First-principles data

formula & symmetry & case & method & remark & result \\
\hline
(10-11) ilmenite lithium metaniobate surface & - & film 13.0 angstroms in thickness & PBE & - & mean nearest-neighbour distance 1.903 Å; extent of the slab's atomic coordinates along the surface normal 12.32 Å; smallest interatomic separation 1.767 Å \\
(010) orthorhombic HfZrTiN₃ surface & Imm2 & film 9.0 angstroms in thickness & revPBE & doubtful & near-Fermi-level density of states (DOS, window half-width ≈ 0.2 eV) 0.459 states/eV per atom \\
BaSn3 & P63/mmc & neutral Sn vacancy, 24-atom cell & LAK & - & near-Fermi-level density of states (DOS, window half-width ≈ 0.4 eV) 0.389 states/eV per atom \\
MoSiO4 & Cmmm & (100) surface, 12.7 Å film & PBEsol & - & vacuum work function 5.81 eV \\
In₆Al & - & (100)-cut slab, roughly 12 Å in thickness, outermost In sites occupied by Mg & PBE & - & mean nearest-neighbour distance 3.067 Å; thickness t measured between outermost atomic centres 9.427 Å; substituent–host nearest-neighbor distance in the film 2.939 Å \\
tetragonal Ge₂SiC & P-4m2 & antimony-on-silicon substitution (Sb_Si), 1 out of 8 & r²SCAN & - & energy of substitution 1.36 eV \\
1T-HfSe2 & P-3m1 & - & PBEsol & doubtful: the gap is so narrow that the bands may be inverted & m_h* (harmonic average over directions) 0.263 m0 \\
hexagonal YNi₄B & P6/mmm & scandium-on-yttrium substitution (Sc_Y) (18-fold site), 16.7% Sc-doped & PBEsol & - & near-Fermi-level density of states (DOS, window half-width ≈ 0.4 eV) 0.567 states/eV per atom \\
rhombohedral WSeTe & R3m & freestanding sheet, 3-layer & LDA & doubtful & VBM depth below vacuum 5.56 eV \\
WReSe4 & Cm & sheet, 1 layer & PBE+D3(BJ) & - & formation enthalpy -0.22 eV atom⁻¹ \\
löllingite-type ruthenium diarsenide & - & neutral oxygen in an interstitial position (Oᵢ), in the ruthenium-rich limit, using a cell of 24 atoms & SCAN & doubtful: it includes the strain energy of another functional's geometry & defect formation enthalpy ΔH_f 0.55 eV \\
hexagonal TaWS₄ & P-6m2 & neutral vacancy on the sulfur sublattice (V_S) (next to 3 W), simulation box of 24 atoms & r2SCAN+D3(BJ) & - & mean outward NN displacement Δr around the defect -0.032 Å; largest displacement magnitude among host-lattice atoms 0.036 Å \\
(10-10) epsilon-titanium(II) oxide surface & - & film 11.4 angstroms in thickness & PET-OMat-S (machine-learned potential) & - & surface energy 1.53 J/m^2 \\
triclinic GaGe₈Si₃ & P1 & near pair & optB86b-vdW & doubtful: it includes the strain energy of another functional's geometry & pair binding energy (negative = bound) -0.024 eV \\
(100) orthorhombic Ag₃Sb surface & Pmmn & film 7.2 angstroms in thickness & PET-OMat-S (machine-learned potential) & - & surface energy 0.45 J/m^2 \\
(11-20) rhombohedral SrZrBi₂ surface & R-3m & film 6.5 angstroms in thickness & PBEsol & - & mean nearest-neighbour distance 3.032 Å; extent of the slab's atomic coordinates along the surface normal 5.035 Å; smallest interatomic separation 2.915 Å \\
(010) monoclinic CoAuC₂Se₂ surface & Pc & film 5.6 angstroms in thickness & HSE06 & - & VBM depth below vacuum 5.00 eV \\
cubic Rb₂MoAgCl₆ & Fm-3m & sulfur-on-chlorine substitution (S_Cl), 1 out of 18 & PBEsol & - & energy of substitution 1.22 eV \\
trigonal Ti₂S₂Se & P-3m1 & freestanding sheet, 1L & PBE+D3(BJ) & - & cleavage energy E_cl 0.43 J/m^2 \\
AlN (aluminium nitride) & - & (11-20)-cut slab, roughly 8 Å in thickness, outermost Al sites occupied by Sc & vdW-DF-cx & - & electron affinity χ 1.19 eV \\
Mg4SSe3 & P-6m2 & (11-20) surface, 6.7 Å film & r²SCAN & - & calculated energy band gap 2.96 eV \\
orthorhombic Sn₅Ge₁₁ & Pmm2 & neutral vacancy on the tin sublattice (V_Sn) (site 2 of 3), simulation box of 32 atoms & PBEsol & - & near-Fermi-level density of states (DOS, window half-width ≈ 0.4 eV) 0.250 states/eV per atom \\
GeSiCSn & R3m & Bi substituting for Ge (3-fold site), 1 in 8 & PET-MAD-S 1.6 (machine-learned potential) & - & energy of substitution 1.86 eV \\
(10-10) hexagonal HfFeGe surface & P-62m & film 11.2 angstroms in thickness & r²SCAN & doubtful: it includes the strain energy of another functional's geometry & surface energy 2.13 J/m^2 \\